At the r2SCAN level, Au2PdSr3 (space group Cmmm) shows a calculated bandgap energy of 0.0 eV.
According to r2SCAN, Ac2PtO4 (space group Cmce) has an electron effective mass mn* (density of states) of 4.9 m0, a conduction band effective density of states Nc at 300 K of 2.7e+20 cm⁻³, a CB1–CB2 separation of 1.96 eV, a hole effective mass of 1.7 m0, a valence band DOS mass of 8.0 m0 and an effective density of states for holes at T = 300 K of 5.7e+20 cm⁻³.